According to BEEF-vdW, a (11-20) surface slab of KZrTe2 (approximately 8 Å thick, indexed in the unit cell of the ordered structure) has a vacuum work function of 3.6 eV.

According to vdW-DF-C09, the (10-11) facet of Au7Ag6 (space group R-3m) (film thickness 4.6 Å) has a vacuum work function of 4.9 eV.